the reaction Al(CH3CH(CH2)CH3)I* → AlI* + CH3CH(CH2)CH3* on Al-terminated D023-ZrAl3(110) / harmonic transition-state theory on RPBE//rev-vdW-DF2 / log10 k_fwd (s⁻¹) at 200 °C 6.9 / log10 k_fwd (s⁻¹) at 300 °C 7.8 / log10 k_fwd (s⁻¹) at 400 °C 8.5 / log₁₀(k_−1/s⁻¹), reverse step, per site with θ = 1 for each reacting adsorbate, T = 300 °C 10.5
the reaction CH3C(CH2)OH* → CH3C(CH)OH* + H* on Ir(100) / harmonic transition-state theory on r2SCAN+rVV10//rev-vdW-DF2 (remark: the same calculation in rev-vdW-DF2 missed its lab check on barriers) / log10 k_fwd (s⁻¹) at 200 °C 11.1 / log10 k_fwd (s⁻¹) at 300 °C 11.4 / log10 k_fwd (s⁻¹) at 400 °C 11.6 / log₁₀(k_−1/s⁻¹), reverse step, per site with θ = 1 for each reacting adsorbate, T = 300 °C 6.8 / log10 of the fraction of gas-phase collisions with the surface that lead to reaction at 300 °C 0.0
reaction Cu(P(CH3)3)(Cp)* → Cu(Cp)* + P(CH3)3* on Al-terminated θ-CuAl2(001) precovered with 3.3 (Cp) per nm², supercell area of 1.83 nm² / harmonic transition-state theory on rev-vdW-DF2 (remark: this method missed its lab check on clean surfaces' barriers; the barrier may be far too high, as the path may not begin at the reactant's lowest pose; the layer rearranges into a higher form than its reference, and a lower one may exist; the search may have missed a lower arrangement of the layer; may be too fast, as any rise to the separated fragments isn't counted) / log10 k_fwd (s⁻¹) at 200 °C -2.3 / log10 k_fwd (s⁻¹) at 300 °C 0.0 / log10 k_fwd (s⁻¹) at 400 °C 1.7 / log10 γ (reaction probability per gas-phase collision with the surface, no blocking by the layer, 300 °C) -11.7
the reaction AlH2I* → AlH2* + I* on Al-terminated NiAl(100) / harmonic transition-state theory on rev-vdW-DF2 (remark: this method missed its lab check on barriers) / log10 k_fwd (s⁻¹) at 200 °C 11.8 / log10 k_fwd (s⁻¹) at 300 °C 11.9 / log10 k_fwd (s⁻¹) at 400 °C 12.0 / log₁₀(k_−1/s⁻¹), reverse step, per site with θ = 1 for each reacting adsorbate, T = 300 °C 8.5 / log10 of the fraction of gas-phase collisions with the surface that lead to reaction at 300 °C 0.0
elementary step Rh(CH2CHCH2)3* + * → Rh(CH2CHCH2)2(CH2CHCH)* + H* on Rh(111) / harmonic transition-state theory on RPBE//rev-vdW-DF2 (remark: the barrier may be far too high, as the path may not begin at the reactant's lowest pose; it probably has a faster way to split; the reactant is unbound in this method, so this means little) / log10 k_fwd (s⁻¹) at 200 °C 7.4 / log10 k_fwd (s⁻¹) at 300 °C 8.4 / log10 k_fwd (s⁻¹) at 400 °C 9.2
the reaction MoCl5* → MoCl4* + Cl* on Mo(321) precovered with 5.4 Al per nm², 1.11 nm² cell / harmonic transition-state theory on optB88-vdW//rev-vdW-DF2 (remark: the same calculation in rev-vdW-DF2 missed its lab check on clean surfaces' barriers; it may split as it lands; may be too fast, as any rise to the separated fragments isn't counted) / log10 k_fwd (s⁻¹) at 200 °C 11.5 / log10 k_fwd (s⁻¹) at 300 °C 11.6 / log10 k_fwd (s⁻¹) at 400 °C 11.7
SiFCH3(a) → SiCH3(a) + F(a) on Ti5Si3(0001)-Si/Ti / harmonic transition-state theory on rev-vdW-DF2 (remark: this method missed its lab check on barriers; the program warned about an electronic state; the barrier may be too low, as DFT didn't follow the whole path) / log10 k_fwd (s⁻¹) at 200 °C 11.6 / log10 k_fwd (s⁻¹) at 300 °C 11.8 / log10 k_fwd (s⁻¹) at 400 °C 12.0 / log₁₀(k_−1/s⁻¹), reverse step, per site with θ = 1 for each reacting adsorbate, T = 300 °C 3.7
the reaction Ru(Me-amd)2(CO)2* → Ru(Me-amd)(CO)2* + Me-amd* on Ru(0001) precovered with 10.1 H per nm², 1.59 nm² cell, Me-amd: N,N'-dimethylacetamidinate / harmonic transition-state theory on r2SCAN+rVV10//rev-vdW-DF2 (remark: the same calculation in rev-vdW-DF2 missed its lab check on clean surfaces' barriers; the search may have missed a lower arrangement of the layer; may be too fast, as any rise to the separated fragments isn't counted) / log10 k_fwd (s⁻¹) at 200 °C 9.4 / log10 k_fwd (s⁻¹) at 300 °C 10.2 / log10 k_fwd (s⁻¹) at 400 °C 10.8
dissociation of adsorbed dihydrido(cyclopentadienyl)aluminium into adsorbed AlH2 and adsorbed cyclopentadienyl on the (110) surface of Al/Ru-terminated RuAl / harmonic transition-state theory on RPBE//rev-vdW-DF2 (remark: an adsorbate's ring lies on the surface, and has nearly left its metal; only an estimate, as no saddle converged; further bonds break past the saddle) / log10 k_fwd (s⁻¹) at 200 °C 6.1 / log10 k_fwd (s⁻¹) at 300 °C 7.6 / log10 k_fwd (s⁻¹) at 400 °C 8.6
the reaction NO* → N* + O* on Hf/N-terminated HfN(100) / harmonic transition-state theory on r2SCAN+rVV10//rev-vdW-DF2 (remark: the same calculation in rev-vdW-DF2 missed its lab check on barriers; the path may rise further; only an estimate, as no saddle converged) / log10 k_fwd (s⁻¹) at 200 °C 10.4 / log10 k_fwd (s⁻¹) at 300 °C 10.8 / log10 k_fwd (s⁻¹) at 400 °C 11.1 / log₁₀(k_−1/s⁻¹), reverse step, per site with θ = 1 for each reacting adsorbate, T = 300 °C -3.3
reaction Hf(CH3O)(MeCp)2* → Hf(MeCp)2* + CH3O* on Si-terminated HfSi(210) (axes b < c < a) / harmonic transition-state theory on RPBE//rev-vdW-DF2 / log10 k_fwd (s⁻¹) at 200 °C 1.8 / log10 k_fwd (s⁻¹) at 300 °C 3.8 / log10 k_fwd (s⁻¹) at 400 °C 5.2 / log₁₀(k_−1/s⁻¹), reverse step, per site with θ = 1 for each reacting adsorbate, T = 300 °C 9.4
elementary step CH3NCH2* + * → CH3NCH* + H* on Ni(111) / harmonic transition-state theory on optB88-vdW//rev-vdW-DF2 (remark: the same calculation in rev-vdW-DF2 missed its lab check on barriers) / log10 k_fwd (s⁻¹) at 200 °C 10.8 / log10 k_fwd (s⁻¹) at 300 °C 11.2 / log10 k_fwd (s⁻¹) at 400 °C 11.5 / log₁₀(k_−1/s⁻¹), reverse step, per site with θ = 1 for each reacting adsorbate, T = 300 °C 6.8 / log10 of the fraction of gas-phase collisions with the surface that lead to reaction at 300 °C 0.0